First-principles data

monoclinic lithium monophosphide (P2_1/c, #14), (010) surface, 7.4 Å thick film by DFT (LDA) (remark: doubtful: it includes the strain energy of another functional's geometry) → surface energy per unit area 0.9 J m⁻²
hexagonal Hf3Pt2NiAl3 (P-62m, #189), (10-10) surface, 12.2 Å thick film by optPBE-vdW (remark: doubtful: it includes the strain energy of another functional's geometry) → surface energy per unit area 2.1 J m⁻²
ZrNi3Zn2 (P-3m1), (10-10) surface, 7.2 Å film by DFT-r2SCAN → surface energy per unit area 1.8 J m⁻²
tetragonal MgAl2GeN4 (I-42m, #121), (100) surface, 11.3 Å thick film by DFT-r2SCAN → surface energy per unit area 3.8 J m⁻²
orthorhombic Ba2SeTe (Pmmn, #59), (010) surface, 10.2 Å thick film by SCAN+rVV10 (remark: doubtful: it includes the strain energy of another functional's geometry) → surface energy per unit area 0.4 J m⁻²
Pt5Ni4 (I4/mmm), (110) surface, 11.3 Å film by MEAM (force field) → surface energy per unit area 2.1 J m⁻²
RhPdAs (P-62m), (10-10) surface, 16.7 Å film by DFT-PBEsol → surface energy per unit area 1.6 J m⁻²
tetragonal HfZr2Ga2 (P4/mbm, #127), (100) surface, 3.6 Å thick film by DFT-HSE06 (remark: doubtful: it includes the strain energy of another functional's geometry) → surface energy per unit area 2.3 J m⁻²
orthorhombic TiBi2 (Fddd, #70), (010) surface, 5.1 Å thick film by r2SCAN+D3(BJ)-ATM → surface energy per unit area 0.9 J m⁻²
BaNiRuGe2 (I-4m2), (100) surface, 6.1 Å film by r2SCAN+rVV10 → surface energy per unit area 1.4 J m⁻²
FeCoNi3 (Cmcm), (001) surface, 5.2 Å film by DFT-PBEsol → surface energy per unit area 2.8 J m⁻²
monoclinic Pt2Ni8Ga (C2/m, #12), (001) surface, 10.9 Å thick film by DFT-PBEsol → surface energy per unit area 2.7 J m⁻²
rhombohedral SrCu3 (R-3m, #166), (11-20) surface, 4.2 Å thick film by MACE-MPA-0 (machine-learned potential) → surface energy per unit area 0.9 J m⁻²
NaBH4 (P42/nmc), (001) surface, 11.6 Å film by vdW-DF-C09 (remark: doubtful: it includes the strain energy of another functional's geometry) → surface energy per unit area 0.3 J m⁻²
tetragonal WRh3 (I4/mmm, #139), (100) surface, 5.7 Å thick film by DFT-PBEsol → surface energy per unit area 3.2 J m⁻²
MgCd2ZnSe4 (P3m1), (11-20) surface, 4.2 Å film by r2SCAN+D3(BJ) (remark: doubtful: it includes the strain energy of another functional's geometry) → surface energy per unit area 0.4 J m⁻²
LuNiAl2 (Cmcm), (110) surface, 11.1 Å film by SevenNet-l3i5 (machine-learned potential) → surface energy per unit area 1.5 J m⁻²
monoclinic PdAu2Sn2Sb2 (C2/m, #12), (110) surface, 7.9 Å thick film by HISS+SOC (remark: doubtful: it includes the strain energy of another functional's geometry) → surface energy per unit area 0.6 J m⁻²
tetragonal Ag3Cu (P4/nmm, #129), (100) surface, 4.3 Å thick film by DFT (LDA) (remark: doubtful: it includes the strain energy of another functional's geometry) → surface energy per unit area 1.7 J m⁻²
RuB (Immm), (100) surface, 4.3 Å film by r2SCAN+SOC (remark: doubtful: it includes the strain energy of another functional's geometry) → surface energy per unit area 2.7 J m⁻²
tetragonal Nb8Au (I4/mmm, #139), (100) surface, 4.8 Å thick film by r2SCAN+SOC (remark: doubtful: it includes the strain energy of another functional's geometry) → surface energy per unit area 2.8 J m⁻²
RhZnSn (F-43m), (110) surface, 4.3 Å film by PET-OMAD-S (machine-learned potential) → surface energy per unit area 1.1 J m⁻²
tetragonal BaPt4In6 (I-42m, #121), (001) surface, 10.0 Å thick film by PET-MAD-S 1.6 (machine-learned potential) → surface energy per unit area 1.1 J m⁻²
InAl4P5 (I-4), (100) surface, 13.1 Å film by r2SCAN+D3(BJ)-ATM → surface energy per unit area 1.8 J m⁻²
trigonal MgInVCl6 (P312, #149), (11-20) surface, 9.5 Å thick film by PET-OMat-S (machine-learned potential) → surface energy per unit area 0.1 J m⁻²
rhombohedral RhPt2Zn (R-3m, #166), (10-10) surface, 7.9 Å thick film by DFT-r2SCAN → surface energy per unit area 1.9 J m⁻²
tetragonal Y2SiSe (I4_1/amd, #141), (101) surface, 10.3 Å thick film by MACE-MPA-0 (machine-learned potential) → surface energy per unit area 1.0 J m⁻²
orthorhombic CuZn3Ga (Cmcm, #63), (110) surface, 8.1 Å thick film by DFT (LDA) (remark: doubtful: it includes the strain energy of another functional's geometry) → surface energy per unit area 1.2 J m⁻²
Ga2Te5 (I4/m), (101) surface, 5.1 Å film by DFT-r2SCAN → surface energy per unit area 0.1 J m⁻²
NbWMo (C2/m), (001) surface, 9.0 Å film by DFT-HSE06 (remark: doubtful: it includes the strain energy of another functional's geometry) → surface energy per unit area 3.3 J m⁻²
hexagonal Zr6ZnSb2 (P-62m, #189), (10-10) surface, 13.2 Å thick film by BEEF-vdW (remark: doubtful: it includes the strain energy of another functional's geometry) → surface energy per unit area 1.6 J m⁻²
rhombohedral Sc4C2F (R-3m, #166), (11-20) surface, 4.9 Å thick film by DFT-HSE06 (remark: doubtful: it includes the strain energy of another functional's geometry) → surface energy per unit area 1.8 J m⁻²